Computed values

1. HfMnO3 (space group R-3, No. 148): r²SCAN+U and HSE06 maximum polar LO phonon wavenumber 677 cm⁻¹
2. Cu3PSe2S2 (space group Pmn21): DFT-r2SCAN maximum polar LO phonon wavenumber 434 cm⁻¹
3. Ba2O6Sc2Sr (space group I4/mmm, No. 139): DFT-r2SCAN maximum polar LO phonon wavenumber 662 cm⁻¹
4. GaIrO5Sr (space group C2/c, No. 15): r²SCAN and PBEsol+U maximum polar LO phonon wavenumber 741 cm⁻¹
5. AgMnO8P2 (space group C2/m, No. 12): r²SCAN+U and HSE06 maximum polar LO phonon wavenumber 1159 cm⁻¹
6. IrS2 (space group Pnma, No. 62): DFT-r2SCAN maximum polar LO phonon wavenumber 478 cm⁻¹
7. B21H18K (space group C2, No. 5): DFT-r2SCAN maximum polar LO phonon wavenumber 2755 cm⁻¹
8. GeIn7O8Rh (space group F-43m, No. 216): DFT-r2SCAN maximum polar LO phonon wavenumber 672 cm⁻¹
9. OPScSr (space group Pmc21, No. 26): DFT-r2SCAN maximum polar LO phonon wavenumber 625 cm⁻¹
10. YF3 (space group P-3c1): DFT-r2SCAN maximum polar LO phonon wavenumber 503 cm⁻¹
11. CdSTe4Zn4 (space group Imm2, No. 44): r²SCAN and r²SCAN+rVV10 maximum polar LO phonon wavenumber 319 cm⁻¹
12. Ba2O6TaV (space group I4/mmm, No. 139): r²SCAN+U and HSE06 maximum polar LO phonon wavenumber 711 cm⁻¹
13. Br5CsHg2 (space group P21/m, No. 11): r²SCAN and r²SCAN+rVV10 maximum polar LO phonon wavenumber 254 cm⁻¹
14. N6Zn (space group P21/c, No. 14): r²SCAN and r²SCAN+rVV10 maximum polar LO phonon wavenumber 2275 cm⁻¹
15. GeO5Y2 (space group Pnma, No. 62): DFT-r2SCAN maximum polar LO phonon wavenumber 839 cm⁻¹
16. KZnBr3·2H2O (space group P21/c): DFT-r2SCAN maximum polar LO phonon wavenumber 3746 cm⁻¹
17. F9GaSc2 (space group P-3m1, No. 164): DFT-r2SCAN maximum polar LO phonon wavenumber 686 cm⁻¹
18. KN5 (space group Pnma): DFT-r2SCAN maximum polar LO phonon wavenumber 1258 cm⁻¹
19. Mg4SSe3 (space group R3m, No. 160): r²SCAN and r²SCAN+rVV10 maximum polar LO phonon wavenumber 396 cm⁻¹
20. NaMg2(SO3)2(OH)·H2O (space group P-1, No. 2): r²SCAN and r²SCAN+rVV10 maximum polar LO phonon wavenumber 3672 cm⁻¹
21. CdGa4SSb4 (space group R3m, No. 160): r²SCAN and r²SCAN+rVV10 maximum polar LO phonon wavenumber 350 cm⁻¹
22. CaO4Se (space group Cmce, No. 64): DFT-r2SCAN maximum polar LO phonon wavenumber 956 cm⁻¹
23. wurtz-stannite AgCd2GaS4: DFT-r2SCAN maximum polar LO phonon wavenumber 367 cm⁻¹
24. Sr2FeAl3O8 (space group P21): r²SCAN+U and HSE06 maximum polar LO phonon wavenumber 904 cm⁻¹
25. Ba2Cu2F12Ni (space group P-1, No. 2): r²SCAN+U and HSE06 maximum polar LO phonon wavenumber 574 cm⁻¹
26. FMnO4P (space group P-1, No. 2): r²SCAN+U and HSE06 maximum polar LO phonon wavenumber 1181 cm⁻¹
27. Cd2Te3Zn (space group Cc, No. 9): r²SCAN and r²SCAN+rVV10 maximum polar LO phonon wavenumber 190 cm⁻¹
28. Ba4CeMn3O12 (space group R-3m): r²SCAN+U and HSE06 maximum polar LO phonon wavenumber 746 cm⁻¹
29. double half-Heusler InNi2SbTi2: DFT-r2SCAN maximum polar LO phonon wavenumber 286 cm⁻¹
30. perovskite HoO3V: r²SCAN+U and HSE06 maximum polar LO phonon wavenumber 740 cm⁻¹
31. AuO6PtTe (space group C2/c, No. 15): r²SCAN and HSE06 maximum polar LO phonon wavenumber 668 cm⁻¹
32. monoclinic O3Sc2: DFT-r2SCAN maximum polar LO phonon wavenumber 739 cm⁻¹